Calculated properties

MgZnO2 (space group P3m1); SevenNet-0 (machine-learned potential); ΔH<sub>f</sub> -2.1 eV/atom
Sn2SbTaO6 (space group Pmm2); DFT-r2SCAN (remark: doubtful: it includes the strain energy of another functional's geometry); ΔH<sub>f</sub> -1.6 eV/atom
CrTaTe4 (space group P2/m); rev-vdW-DF2; ΔH<sub>f</sub> -0.2 eV/atom
ordered Ba<sub>0.5</sub>Sr<sub>0.5</sub>ZrO<sub>3</sub> (space group Amm2, no. 38); DFT (LDA) (remark: doubtful: it includes the strain energy of another functional's geometry); ΔH<sub>f</sub> -3.6 eV/atom